1. isolated Ag adatom on Ir(111) under 1.5% biaxial tensile strain: transition-state theory on PBEsol with r²SCAN+rVV10's prefactor (remark: not checked against measurements) single-path hopping rate in the most favourable direction at 25 °C 1.1e+10 s⁻¹, single-path hopping rate in the most favourable direction at 100 °C 2.9e+10 s⁻¹
2. single W atom adsorbed on Pt(111) at a biaxial strain of −3%: transition-state theory on RPBE (remark: not checked against measurements; the prefactor is assumed, and may be tenfold off; only a scale, as the barrier is under 3 kT) single-path hopping rate in the most favourable direction at 400 °C 9.2e+11 s⁻¹
3. single Mo adatom on the Ta(100) surface: transition-state theory on RPBE with r²SCAN+rVV10's prefactor (remark: the same calculation in r2SCAN+rVV10 missed its lab check on barriers) single-path hopping rate in the most favourable direction at 25 °C 1.8e-11 s⁻¹, single-path hopping rate in the most favourable direction at 100 °C 8.7e-07 s⁻¹, single-path hopping rate in the most favourable direction at 250 °C 0.19 s⁻¹, single-path hopping rate in the most favourable direction at 400 °C 180 s⁻¹
4. Ti₁ on 1.5% biaxially strained (tensile) monolayer WSe2: transition-state theory on rev-vdW-DF2 with r²SCAN+rVV10's prefactor (remark: the same calculation in r2SCAN+rVV10 missed its lab check on barriers; a closer site of lower spin may have been missed) single-path hopping rate in the most favourable direction at 25 °C 340000 s⁻¹, single-path hopping rate in the most favourable direction at 100 °C 1.2e+07 s⁻¹, single-path hopping rate in the most favourable direction at 250 °C 7e+08 s⁻¹, single-path hopping rate in the most favourable direction at 400 °C 6.7e+09 s⁻¹